r2SCANh run on Cd7PbSi8As4P12 (P1, triclinic) finished: net magnetization = 0.00 μ_B/atom
HSE06+D3 run on chalcopyrite CdSiAs2 (I-42d) finished: net magnetization = 0.00 μ_B/atom
r2SCAN+rVV10 run on Ag2AuInBi2 (Cmcm) finished: net magnetization = 0.00 μ_B/atom
r2SCAN run on LaCu4 (I-4m2, tetragonal) finished: net magnetization = 0.00 μ_B/atom
r2SCAN run on Ba16Zr3Ti12MoO48 (Cm, monoclinic) finished: net magnetization = 0.00 μ_B/atom
r2SCAN run on Li2Ba5W3O15 (P6_3mc, hexagonal) finished: net magnetization = 0.00 μ_B/atom
r2SCAN run on CdP4 (P2_1/c, monoclinic) finished: net magnetization = 0.00 μ_B/atom
r2SCAN run on Li7Pb2 (P-3m1, trigonal) finished: net magnetization = 0.00 μ_B/atom
r2SCAN run on CuCd2AlS4 (I-4, tetragonal) finished: net magnetization = 0.00 μ_B/atom
r2SCAN run on Ni2O3 (R-3c, rhombohedral) finished: net magnetization = 0.40 μ_B/atom
PBEsol run on Sc2GaTe (Cmcm, orthorhombic) finished: net magnetization = 0.00 μ_B/atom
r2SCAN run on Sn5O2(PO4)2 (P-1) finished: net magnetization = 0.00 μ_B/atom
r2SCAN+rVV10 run on Mg2In2Se5 (P-3m1) finished: net magnetization = 0.00 μ_B/atom
r2SCAN+rVV10 run on Tl2TiO3 (Pnma, orthorhombic) finished: net magnetization = 0.00 μ_B/atom
r2SCAN+rVV10 run on Ag8WSb7S8 (Cm, monoclinic) finished: net magnetization = 0.00 μ_B/atom
r2SCAN run on UPt2Si (Cmcm, orthorhombic) finished: net magnetization = 0.00 μ_B/atom
r2SCAN run on Sc2ZrCo (Pnma) finished: net magnetization = 0.00 μ_B/atom
r2SCAN run on AuAl31O48 (R3, rhombohedral) (remark: the magnetic order is undecided) finished: net magnetization = 0.03 μ_B/atom
r2SCAN+U run on cubic HfV2O7 (Pa-3, cubic) finished: net magnetization = 0.00 μ_B/atom
HSE06+D3 run on SrZnOTe (P63mc) finished: net magnetization = 0.00 μ_B/atom
r2SCAN run on PtZr8Ge7O32 (C2) finished: net magnetization = 0.00 μ_B/atom
r2SCAN run on CsEr6CI12 (R-3) (remark: 4f moments left out) finished: net magnetization = 0.00 μ_B/atom
r2SCAN run on Sr7CaRu8F48 (P-1) (remark: the magnetic order is undecided) finished: net magnetization = 0.00 μ_B/atom
r2SCAN+rVV10 run on KPb31Se32 (Pm-3m, cubic) finished: net magnetization = 0.00 μ_B/atom
r2SCAN run on Cu3Ru4O12 (Im-3, cubic) finished: net magnetization = 0.37 μ_B/atom
r2SCAN+rVV10 run on HgZn2Se3 (Cc, monoclinic) finished: net magnetization = 0.00 μ_B/atom
r2SCAN run on Ba2Pd5Sn3 (Ibam) finished: net magnetization = 0.00 μ_B/atom
r2SCAN run on dolomite CaMg(CO3)2 finished: net magnetization = 0.00 μ_B/atom
r2SCAN+rVV10 run on Y5AlS4 (I4/m, tetragonal) finished: net magnetization = 0.00 μ_B/atom
HSEsol run on RbCu3S2 (C2/m, monoclinic) finished: net magnetization = 0.00 μ_B/atom
r2SCAN run on Ba2Zr5O9 (P4/mmm, tetragonal) finished: net magnetization = 0.00 μ_B/atom
r2SCAN run on La3Ni6Zn5 (Immm, orthorhombic) finished: net magnetization = 0.00 μ_B/atom